Simulation summary

zinc-blende SiC, beryllium-for-silicon substitution (BeSi), 3C polytype, charge 0, spin 1, about C2v symmetry, nucleus: Si with 4 C at 1.86 to 1.89 Å, 3.66 Å from the atom with the most spin, mean of 2 alike by HSE06 (remark: the isotropic part lacks core polarization) => principal ²⁹Si hyperfine value (smallest in size) 2.88 MHz, principal ²⁹Si hyperfine value (middle in size) 3.61 MHz, principal ²⁹Si hyperfine value (largest in size) 3.83 MHz